Relaxed structures from a DFT study of these cases:
- an As vacancy with added H near the interface of Al2O3 on cation-terminated In0.5Ga0.5As(001)
- an As vacancy near the interface of Al2O3 on cation-terminated In0.5Ga0.5As(001)

They can include metastable forms and reference structures, such as a clean host or a free molecule. Learned potentials proposed many of the starting structures, and made any amorphous part.

A periodic cell (Al58As47Ga28H3In28O98), relaxed in r2SCAN:
262
Lattice="11.849 0 0 0 11.7451 0 0.4268 0.5867 31.418" pbc="T T T"
In 6.542 5.642 0.025
In 0.484 0.124 0.065
Ga 9.124 3.154 0.103
O 7.906 10.615 0.136
Ga 2.691 3.328 0.246
In 11.454 6.649 0.286
In 6.167 0.092 0.463
Ga 2.936 9.187 0.867
Ga 9.007 9.303 0.863
As 4.422 4.755 1.543
As 7.689 1.839 1.672
As 10.298 4.735 1.659
As 7.562 7.488 1.741
As 1.71 1.693 1.823
As 1.568 7.509 1.868
As 10.577 10.817 1.896
As 4.453 10.652 2.002
In 0.101 3.259 3.133
In 5.994 3.309 3.113
Ga 3.135 6.106 3.208
Ga 8.924 6.104 3.236
Ga 9.064 0.406 3.252
In 6.041 8.996 3.28
Ga 3.047 0.384 3.384
In 0.128 9.192 3.356
As 7.67 10.577 4.634
As 4.521 1.806 4.706
As 10.369 1.882 4.739
As 1.735 4.658 4.663
As 7.62 4.657 4.729
As 4.373 7.635 4.728
As 10.307 7.636 4.654
As 1.716 10.656 4.835
In 0.099 6.196 6.076
In 6.037 6.179 6.146
Ga 8.992 9.127 6.149
In 6.087 0.278 6.157
Ga 3.118 3.202 6.157
Ga 3.068 9.147 6.208
In 0.089 0.424 6.269
Ga 9.033 3.262 6.259
As 4.455 4.695 7.584
As 1.685 7.658 7.568
As 7.617 7.661 7.622
As 10.34 10.596 7.639
As 7.65 1.754 7.669
As 10.467 4.738 7.701
As 4.459 10.59 7.655
As 1.72 1.893 7.75
Ga 2.777 5.898 8.955
Ga 3.034 0.284 9.086
In 6.051 3.277 9.081
Ga 9.011 6.192 9.052
In 5.944 9.017 9.132
In 11.935 9.087 9.059
Ga 9.066 0.358 9.157
In 0.738 3.982 9.201
As 10.545 1.953 10.405
As 4.451 1.749 10.542
As 4.263 7.425 10.465
As 7.629 10.523 10.532
As 1.661 10.558 10.545
As 7.666 4.721 10.552
As 10.362 7.602 10.572
H 0.585 4.6 11.175
In 11.851 0.299 11.947
Ga 9.044 3.173 11.945
Ga 2.987 8.971 11.903
In 6.073 0.246 12.029
In 6.018 6.167 11.981
Ga 8.949 9.046 12.027
In 11.78 6.033 12.131
Ga 3.301 2.901 12.322
As 4.358 10.463 13.314
As 1.577 1.748 13.521
As 7.64 1.797 13.458
As 4.437 4.677 13.496
As 1.63 7.546 13.468
As 10.315 10.499 13.466
As 10.239 4.591 13.636
As 7.615 7.576 13.553
Ga 3.052 11.944 14.757
Ga 8.982 0.279 14.875
Ga 3.008 6.1 14.94
In 5.971 9.142 14.871
In 5.99 3.153 15.012
In 11.785 8.943 14.996
In 11.9 3.229 15.146
Ga 8.936 6.059 15.097
As 1.567 10.649 16.194
As 4.481 1.438 16.316
As 7.445 10.759 16.294
As 4.476 7.56 16.351
As 10.35 1.558 16.504
As 1.758 4.697 16.512
As 7.594 4.534 16.567
As 10.352 7.432 16.665
Ga 2.882 9.033 17.401
Ga 8.743 9.112 17.491
Ga 3.071 2.885 17.628
In 6.368 6.453 17.802
In 0.413 0.465 18.016
Ga 8.866 2.807 18.011
O 1.516 7.985 18.154
In 6.081 0.381 18.28
In 0.457 6.187 18.311
O 7.364 8.16 18.384
O 1.618 2.103 18.579
O 7.847 1.482 18.928
O 4.341 3.318 18.936
H 9.64 3.701 19.015
O 2.814 10.014 19.076
O 8.748 10.161 19.116
O 3.386 6.015 19.502
O 4.335 0.694 19.592
Al 1.357 8.979 19.585
O 5.73 10.244 19.669
O 0.736 4.614 19.758
Al 4.589 4.825 19.783
O 6.077 5.823 19.796
Al 7.225 9.292 19.759
O 11.507 9.329 19.83
O 11.67 11.754 19.952
Al 1.163 2.945 20.065
Al 10.198 10.636 20.124
Al 4.043 10.779 20.137
O 11.795 6.948 20.465
Al 4.388 2.234 20.576
Al 8.026 1.467 20.75
O 11.478 2.494 20.815
O 6.288 2.197 20.898
O 2.277 8.309 20.941
Al 3.116 6.804 20.988
O 9.59 0.484 21.111
O 2.614 2.922 21.082
Al 0.477 5.503 21.245
O 7.211 8.206 21.195
Al 11.02 8.334 21.334
O 4.767 4.015 21.372
Al 6.216 6.708 21.362
O 9.605 9.533 21.405
O 8.583 3.091 21.498
Al 11.443 0.839 21.631
O 3.206 10.607 21.789
Al 10.313 3.279 21.942
Al 6.727 3.683 21.909
O 7.361 11.918 21.921
O 2.143 5.652 21.982
O 4.567 6.925 21.982
O 4.322 1.183 22.17
O 10.979 4.902 22.232
O 1.27 0.916 22.384
Al 3.09 4.072 22.433
O 6.945 5.433 22.36
O 9.915 7.385 22.47
Al 8.514 8.549 22.495
O 0.356 9.043 22.518
Al 2.174 9.237 22.462
Al 6.002 1.08 22.615
Al 8.998 11.489 22.808
Al 2.89 12.089 22.821
O 10.882 11.433 23.023
O 11.032 2.31 23.246
O 6.537 2.691 23.359
Al 10.301 6.023 23.49
O 1.628 3.74 23.605
O 2.9 8.092 23.63
O 4.181 4.744 23.694
O 8.573 9.959 23.668
Al 1.065 2.051 23.79
Al 3.829 6.553 23.803
O 7.627 7.683 23.832
Al 11.826 10.217 23.813
O 8.856 1.165 23.949
Al 7.289 5.985 24.048
O 1.814 10.328 24.058
O 8.969 5.171 24.239
O 6.191 0.454 24.379
O 2.82 1.277 24.357
O 11.776 6.353 24.44
Al 7.35 1.774 24.606
Al 1.207 5.099 24.729
O 5.307 6.805 24.728
Al 10.334 1.674 24.901
Al 8.196 8.934 25.098
Al 2.424 8.976 25.093
O 12.113 1.442 25.231
Al 5.059 4.637 25.241
O 2.655 5.935 25.249
O 11.042 9.549 25.235
O 6.819 4.777 25.251
O 6.375 9.538 25.39
O 9.494 7.557 25.556
Al 8.558 4.137 25.714
Al 11.425 7.763 25.706
O 10.261 3.355 25.783
Al 3.716 1.45 25.883
Al 5.418 8.152 25.892
Al 6.099 11.217 25.858
O 4.65 3.014 25.965
O 7.853 2.515 26.071
O 1.266 8.31 26.21
O 3.75 8.75 26.212
O 9.769 0.492 26.271
O 1.059 4.296 26.31
O 4.593 11.793 26.542
O 8.61 9.695 26.695
Al 10.306 10.501 26.699
Al 0.761 1.043 26.842
O 4.556 5.352 26.903
Al 2.642 5.1 27.022
O 2.416 1.482 27.123
Al 11.441 3.664 27.094
Al 9.396 6.648 27.063
O 11.161 6.564 27.059
O 6.592 7.466 27.082
O 12.118 11.168 27.062
O 6.969 12.044 27.207
O 8.745 5.037 27.259
Al 8.482 1.27 27.371
Al 2.62 8.092 27.598
Al 4.882 3.655 27.738
O 11.571 2.066 27.869
O 1.938 6.449 27.983
Al 7.645 8.835 28.037
Al 5.62 6.325 28.129
O 3.128 3.802 28.207
O 10.835 9.451 28.212
O 4.184 7.555 28.406
O 6.065 9.708 28.438
Al 5.438 12.092 28.362
O 4.938 2.082 28.47
O 8.825 2.66 28.541
O 6.291 4.607 28.477
Al 12.129 6.207 28.46
O 8.881 7.463 28.472
Al 12.226 10.414 28.624
Al 8.036 4.214 28.728
O 11.772 4.494 28.69
O 1.974 9.519 28.691
Al 3.104 1.945 28.756
O 9.259 12.045 28.82
O 3.731 11.893 29.147
Al 10.578 1.414 29.232
Al 5.206 8.561 29.432
Al 10.005 8.479 29.467
O 8.445 9.5 29.525
O 6.201 7.111 29.745
O 11.45 7.189 29.69
O 11.77 11.774 29.722
Al 3.036 10.468 29.767
Al 8.098 11.161 29.797
O 6.54 12.025 29.839
O 1.746 2.133 29.918
Al 0.667 3.542 30.025
O 8.348 4.754 30.438
O 10.917 2.683 30.571
O 4.189 9.373 30.588
H 4.164 3.291 30.686
O 1.521 4.663 31.061
O 10.485 8.844 31.179
O 2.152 10.783 31.252

A periodic cell (Al58As47Ga28H3In28O98), relaxed in r2SCAN:
262
Lattice="11.849 0 0 0 11.7451 0 0.4268 0.5867 31.418" pbc="T T T"
In 6.53 5.625 0.035
In 0.477 0.105 0.074
Ga 9.102 3.131 0.111
O 7.881 10.586 0.15
Ga 2.68 3.281 0.274
In 11.426 6.626 0.297
In 6.136 0.055 0.477
Ga 2.918 9.164 0.874
Ga 8.975 9.27 0.879
As 4.387 4.734 1.54
As 7.654 1.809 1.681
As 10.276 4.705 1.676
As 7.544 7.455 1.783
As 1.698 1.633 1.868
As 1.545 7.486 1.873
As 10.562 10.771 1.906
As 4.429 10.618 2.039
In 0.078 3.219 3.138
In 5.918 3.258 3.11
Ga 9.037 0.362 3.244
Ga 3.105 6.076 3.216
Ga 8.909 6.06 3.275
In 6.002 8.949 3.32
In 0.099 9.146 3.384
Ga 3.008 0.306 3.465
As 7.651 10.532 4.64
As 10.343 1.834 4.727
As 1.702 4.635 4.673
As 7.523 4.622 4.717
As 10.334 7.558 4.715
As 4.45 1.791 4.768
As 4.323 7.584 4.77
As 1.695 10.529 4.935
In 6.034 0.218 6.149
Ga 8.988 9.073 6.141
Ga 3.053 3.238 6.222
Ga 8.935 3.205 6.177
In 5.976 6.139 6.198
In 0.159 6.154 6.193
In 11.917 0.379 6.268
Ga 3.011 8.969 6.376
As 7.655 1.666 7.626
As 10.292 4.718 7.6
As 7.577 7.653 7.615
As 10.359 10.513 7.634
As 4.436 4.647 7.695
As 4.396 10.565 7.672
As 1.649 1.892 7.791
As 1.761 7.375 7.886
Ga 8.985 0.201 9.107
Ga 3.044 0.315 9.135
In 6.078 3.149 9.063
Ga 8.932 6.174 9.064
In 11.971 9.031 9.081
In 5.983 9.082 9.122
In 11.743 3.303 9.233
Ga 3.146 5.72 9.55
As 10.304 7.619 10.538
As 10.284 1.668 10.624
As 4.432 1.785 10.557
H 0.295 4.599 10.618
As 7.604 4.704 10.556
As 4.455 7.561 10.607
As 7.597 10.529 10.586
As 1.658 10.563 10.553
Ga 3.138 3.663 11.609
Ga 2.998 9.019 11.942
In 6.027 0.311 12.038
Ga 8.935 3.216 12.017
In 11.78 6.019 11.976
In 11.995 0.317 12.103
In 6.11 6.206 12.127
Ga 8.978 9.079 12.051
As 1.753 2.043 13.272
As 4.355 10.515 13.338
As 1.623 7.52 13.407
As 7.608 1.8 13.509
As 4.452 4.695 13.471
As 10.352 10.52 13.491
As 10.302 4.6 13.579
As 7.696 7.646 13.621
Ga 3.048 0.389 14.629
Ga 9.013 0.305 14.893
Ga 3.058 6.127 14.893
In 5.971 9.186 14.891
In 5.951 3.191 15.011
In 11.988 3.198 15.042
In 11.823 8.946 15
Ga 9.023 6.092 15.094
As 1.608 10.738 16.105
As 4.471 1.467 16.309
As 7.471 10.786 16.302
As 4.476 7.599 16.351
As 10.39 1.613 16.474
As 7.626 4.559 16.523
As 1.782 4.722 16.463
As 10.407 7.447 16.686
Ga 2.893 9.118 17.367
Ga 8.768 9.122 17.484
Ga 3.074 2.923 17.612
In 6.392 6.471 17.774
In 0.435 0.484 17.985
Ga 8.888 2.843 17.99
O 1.536 8.048 18.12
In 6.098 0.407 18.267
In 0.551 6.203 18.301
O 7.383 8.175 18.371
O 1.631 2.123 18.569
O 7.871 1.511 18.911
O 4.346 3.346 18.926
H 9.656 3.726 19.009
O 2.812 10.073 19.058
O 8.761 10.173 19.11
O 3.367 6.033 19.499
O 4.364 0.719 19.585
Al 1.376 9.015 19.57
Al 7.234 9.306 19.746
O 5.737 10.254 19.659
O 0.75 4.625 19.753
Al 4.586 4.854 19.772
O 6.071 5.855 19.773
O 11.523 9.346 19.825
O 11.682 11.773 19.925
Al 1.176 2.956 20.058
Al 10.213 10.648 20.112
Al 4.057 10.805 20.127
O 11.833 6.968 20.459
Al 4.406 2.263 20.563
Al 8.046 1.486 20.734
O 11.495 2.506 20.818
O 6.307 2.218 20.885
O 2.303 8.345 20.926
Al 3.12 6.828 20.988
O 9.608 0.497 21.102
O 2.627 2.936 21.076
Al 0.491 5.516 21.238
O 7.225 8.22 21.184
Al 6.225 6.724 21.347
Al 11.04 8.347 21.325
O 4.779 4.037 21.359
O 9.622 9.547 21.401
O 8.602 3.104 21.494
Al 11.46 0.843 21.61
O 3.221 10.634 21.786
Al 10.33 3.289 21.942
Al 6.745 3.698 21.899
O 7.378 11.936 21.908
O 2.154 5.67 21.985
O 4.578 6.937 21.975
O 4.339 1.213 22.16
O 10.993 4.915 22.224
O 6.959 5.449 22.345
O 1.28 0.93 22.377
Al 3.099 4.085 22.427
O 9.931 7.396 22.46
Al 8.528 8.559 22.485
O 0.371 9.054 22.512
Al 2.188 9.259 22.459
Al 6.019 1.096 22.601
Al 9.014 11.497 22.796
Al 2.907 12.121 22.806
O 10.898 11.444 23.013
O 11.041 2.332 23.257
O 6.556 2.703 23.349
Al 10.312 6.032 23.482
O 1.637 3.749 23.602
O 2.91 8.102 23.623
O 4.192 4.753 23.689
O 8.582 9.969 23.661
Al 1.065 2.062 23.786
Al 3.836 6.561 23.795
O 7.638 7.69 23.823
Al 11.835 10.224 23.809
O 8.87 1.167 23.947
Al 7.303 5.991 24.036
O 1.819 10.332 24.062
O 8.981 5.176 24.233
O 6.201 0.464 24.369
O 2.829 1.289 24.352
O 11.782 6.358 24.441
Al 7.363 1.781 24.595
Al 1.214 5.105 24.728
O 5.311 6.812 24.727
Al 10.341 1.682 24.904
Al 8.203 8.942 25.09
Al 2.428 8.978 25.091
O 12.12 1.444 25.233
Al 5.065 4.651 25.24
O 6.827 4.787 25.243
O 2.661 5.94 25.249
O 11.047 9.555 25.232
O 6.38 9.545 25.389
O 9.499 7.563 25.555
Al 8.563 4.143 25.711
Al 11.429 7.766 25.706
O 10.266 3.359 25.791
Al 6.104 11.228 25.849
Al 3.719 1.459 25.88
Al 5.422 8.158 25.89
O 4.652 3.025 25.964
O 7.857 2.519 26.064
O 1.27 8.312 26.211
O 3.753 8.751 26.214
O 9.774 0.498 26.278
O 1.064 4.3 26.312
O 4.597 11.799 26.535
O 8.614 9.699 26.691
Al 10.31 10.503 26.697
Al 0.766 1.044 26.842
O 4.558 5.357 26.906
Al 2.646 5.102 27.024
O 2.421 1.486 27.124
Al 11.448 3.664 27.1
O 11.163 6.564 27.061
Al 9.398 6.651 27.061
O 6.589 7.473 27.086
O 12.12 11.17 27.067
O 6.97 12.046 27.209
O 8.742 5.042 27.258
Al 8.482 1.274 27.371
Al 2.624 8.093 27.597
Al 4.883 3.656 27.738
O 11.576 2.064 27.875
O 1.941 6.45 27.985
Al 7.645 8.841 28.032
Al 5.619 6.33 28.133
O 3.131 3.805 28.215
O 10.837 9.448 28.216
O 4.185 7.558 28.414
O 6.065 9.711 28.445
Al 5.439 12.091 28.36
O 4.938 2.082 28.468
O 8.819 2.665 28.537
O 6.288 4.61 28.48
Al 12.131 6.207 28.461
O 8.878 7.464 28.47
Al 12.23 10.409 28.624
Al 8.033 4.218 28.727
O 11.781 4.492 28.699
O 1.979 9.518 28.693
Al 3.105 1.945 28.761
O 9.252 12.05 28.832
O 3.732 11.891 29.149
Al 10.583 1.403 29.235
Al 5.209 8.561 29.44
Al 10.001 8.475 29.467
O 8.447 9.504 29.52
O 11.455 7.187 29.695
O 11.768 11.762 29.729
O 6.2 7.108 29.757
Al 3.041 10.465 29.772
Al 8.091 11.16 29.805
O 6.532 12.022 29.847
O 1.741 2.119 29.923
Al 0.66 3.526 30.035
O 8.339 4.744 30.445
O 10.906 2.67 30.577
O 4.193 9.372 30.6
H 4.146 3.217 30.722
O 1.51 4.62 31.102
O 10.446 8.807 31.194
O 2.149 10.769 31.256

A periodic cell (Al58As47Ga28H3In28O98, charge +2), relaxed in HSE06:
262
Lattice="11.849 0 0 0 11.7451 0 0.4268 0.5867 31.418" pbc="T T T"
In 0.492 0.124 0.033
In 6.527 5.636 0.006
Ga 9.102 3.146 0.075
O 7.869 10.596 0.115
Ga 2.654 3.318 0.204
In 11.441 6.632 0.264
In 6.157 0.077 0.444
Ga 2.935 9.197 0.835
Ga 8.979 9.29 0.818
As 4.403 4.751 1.515
As 10.276 4.733 1.65
As 7.659 1.831 1.666
As 7.545 7.478 1.738
As 1.691 1.688 1.812
As 1.55 7.521 1.842
As 10.559 10.803 1.864
As 4.448 10.658 2.006
In 0.062 3.24 3.088
In 5.943 3.296 3.07
Ga 9.045 0.394 3.212
Ga 3.132 6.126 3.152
Ga 8.913 6.103 3.222
In 6.031 8.993 3.257
In 0.101 9.182 3.319
Ga 3.035 0.395 3.374
As 1.709 4.667 4.599
As 7.652 10.574 4.62
As 4.478 1.84 4.732
As 10.342 1.876 4.716
As 7.555 4.652 4.689
As 4.357 7.639 4.717
As 10.322 7.616 4.667
As 1.683 10.654 4.811
In 6.063 0.285 6.114
Ga 3.026 3.261 6.132
In 0.117 6.14 6.054
In 6.02 6.188 6.114
Ga 8.986 9.12 6.111
In 11.919 0.427 6.226
Ga 8.951 3.25 6.182
Ga 3.067 9.177 6.166
As 7.61 1.755 7.648
As 4.441 4.674 7.624
As 10.354 4.752 7.612
As 1.638 7.687 7.568
As 7.587 7.679 7.595
As 4.435 10.621 7.638
As 10.341 10.591 7.607
As 1.678 1.915 7.757
Ga 3.368 6.503 8.746
Ga 8.97 6.219 9.029
Ga 3.028 0.309 9.094
Ga 8.99 0.289 9.089
In 6.067 3.257 9.127
In 11.909 9.133 9.091
In 6.032 9.152 9.09
In 11.844 3.347 9.225
As 7.682 4.717 10.549
As 10.348 7.607 10.538
As 1.671 10.57 10.546
As 4.46 1.74 10.553
As 10.349 1.729 10.616
H 0.637 4.686 10.61
As 4.465 7.61 10.587
As 7.653 10.546 10.576
Ga 8.971 3.202 12.048
In 11.843 6.014 11.971
Ga 2.981 9.038 11.966
Ga 8.975 9.034 12.047
In 11.929 0.226 12.072
In 6.075 0.257 12.057
In 6.103 6.13 12.051
Ga 3.342 2.889 12.355
As 1.643 7.509 13.421
As 4.389 10.479 13.36
As 7.615 1.789 13.518
As 4.463 4.681 13.51
As 10.328 10.47 13.508
As 1.608 1.763 13.56
As 10.349 4.601 13.564
As 7.651 7.589 13.579
Ga 3.084 11.953 14.813
In 5.994 9.139 14.914
Ga 8.998 12.017 14.913
Ga 3.03 6.104 14.954
In 11.82 8.915 15.014
In 5.995 3.173 15.071
Ga 9.025 6.078 15.078
In 11.921 3.24 15.178
As 1.586 10.639 16.208
As 7.459 10.759 16.319
As 4.509 1.448 16.355
As 4.504 7.547 16.365
As 10.377 1.568 16.505
As 7.663 4.551 16.539
As 1.776 4.704 16.523
As 10.403 7.423 16.679
Ga 2.913 9.028 17.428
Ga 8.771 9.102 17.502
Ga 3.08 2.886 17.662
In 6.419 6.439 17.816
In 0.426 0.468 18.032
Ga 8.885 2.798 18.034
O 1.531 7.998 18.161
In 6.105 0.378 18.327
In 0.523 6.188 18.36
O 7.381 8.161 18.376
O 1.617 2.109 18.583
O 7.862 1.48 18.935
O 4.352 3.327 18.944
H 9.656 3.72 19.015
O 2.847 10.012 19.08
O 8.774 10.151 19.108
O 3.377 6.011 19.512
O 4.358 0.698 19.593
Al 1.379 8.987 19.599
O 5.763 10.263 19.662
O 0.743 4.606 19.771
Al 4.584 4.828 19.803
O 6.072 5.826 19.783
Al 7.25 9.288 19.762
O 11.533 9.332 19.839
O 11.667 11.76 19.94
Al 1.174 2.938 20.086
Al 10.213 10.631 20.138
Al 4.067 10.786 20.152
O 11.816 6.939 20.457
Al 4.409 2.237 20.595
Al 8.04 1.466 20.769
O 11.485 2.49 20.815
O 6.304 2.199 20.896
O 2.298 8.312 20.942
Al 3.122 6.801 21.003
O 9.598 0.473 21.114
O 2.631 2.922 21.087
O 7.22 8.196 21.184
Al 0.484 5.498 21.26
Al 11.037 8.327 21.335
O 4.78 4.01 21.379
Al 6.225 6.701 21.361
O 9.613 9.509 21.389
O 8.599 3.087 21.495
Al 11.446 0.843 21.646
O 3.219 10.611 21.786
Al 10.324 3.276 21.947
Al 6.742 3.676 21.915
O 7.374 11.923 21.929
O 2.147 5.65 21.989
O 4.58 6.915 21.977
O 4.341 1.171 22.17
O 10.987 4.897 22.239
O 6.961 5.426 22.349
O 1.28 0.917 22.382
Al 3.095 4.074 22.443
O 9.93 7.376 22.461
Al 8.527 8.536 22.489
O 0.372 9.034 22.515
Al 2.188 9.24 22.464
Al 6.016 1.074 22.63
Al 9.01 11.486 22.815
Al 2.899 12.09 22.822
O 10.895 11.417 23.01
O 11.041 2.294 23.238
O 6.558 2.68 23.357
Al 10.309 6.026 23.497
O 1.634 3.739 23.605
O 2.916 8.09 23.621
O 4.188 4.75 23.693
O 8.585 9.947 23.653
Al 1.076 2.05 23.789
Al 3.838 6.553 23.805
O 7.631 7.678 23.823
Al 11.84 10.209 23.805
O 8.874 1.155 23.955
Al 7.308 5.977 24.038
O 1.828 10.322 24.046
O 8.978 5.17 24.236
O 2.828 1.278 24.355
O 11.786 6.354 24.437
O 6.209 12.199 24.388
Al 7.37 1.769 24.606
Al 1.216 5.103 24.725
O 5.31 6.801 24.735
Al 10.341 1.681 24.909
Al 8.206 8.933 25.089
Al 2.436 8.971 25.082
O 12.118 1.459 25.233
Al 5.064 4.664 25.243
O 6.826 4.779 25.241
O 2.664 5.934 25.246
O 11.057 9.552 25.231
O 6.387 9.544 25.397
O 9.503 7.559 25.54
Al 8.563 4.141 25.711
Al 11.435 7.768 25.697
O 10.266 3.361 25.779
Al 3.72 1.471 25.882
Al 5.427 8.156 25.889
Al 6.109 11.223 25.869
O 4.643 3.039 25.968
O 7.866 2.518 26.065
O 1.279 8.313 26.2
O 3.759 8.759 26.202
O 9.78 0.502 26.283
O 1.061 4.313 26.309
O 4.61 11.825 26.549
O 8.627 9.696 26.683
Al 10.318 10.506 26.689
Al 0.763 1.059 26.839
O 4.557 5.369 26.908
Al 2.644 5.114 27.015
Al 9.402 6.657 27.048
O 2.418 1.496 27.119
Al 11.445 3.676 27.084
O 11.165 6.58 27.051
O 6.596 7.476 27.085
O 12.121 11.186 27.055
O 6.976 12.056 27.218
O 8.749 5.047 27.251
Al 8.488 1.283 27.37
Al 2.628 8.104 27.584
Al 4.876 3.679 27.732
O 11.582 2.085 27.876
O 1.948 6.463 27.978
Al 7.663 8.839 28.025
Al 5.62 6.34 28.124
O 3.123 3.822 28.208
O 10.85 9.464 28.208
Al 5.434 12.139 28.349
Al 12.137 6.219 28.441
O 4.191 7.577 28.399
O 4.933 2.116 28.479
O 8.824 2.676 28.539
O 6.289 4.624 28.473
O 8.891 7.468 28.462
O 6.104 9.713 28.456
Al 12.236 10.429 28.608
Al 3.102 1.97 28.745
Al 8.03 4.226 28.712
O 11.767 4.51 28.679
O 1.983 9.54 28.676
O 9.246 12.065 28.83
O 3.734 11.92 29.139
Al 10.571 1.423 29.218
Al 10.018 8.483 29.447
Al 5.217 8.573 29.421
O 8.47 9.507 29.513
O 11.469 7.196 29.681
Al 3.049 10.487 29.741
O 11.771 11.788 29.713
O 6.187 7.112 29.755
Al 8.07 11.158 29.764
O 6.525 12.047 29.836
O 1.75 2.153 29.926
Al 0.647 3.546 30.003
O 8.323 4.754 30.44
O 10.898 2.693 30.564
O 4.197 9.392 30.576
H 4.169 3.293 30.685
O 1.484 4.657 31.067
O 10.466 8.808 31.18
O 2.165 10.8 31.232
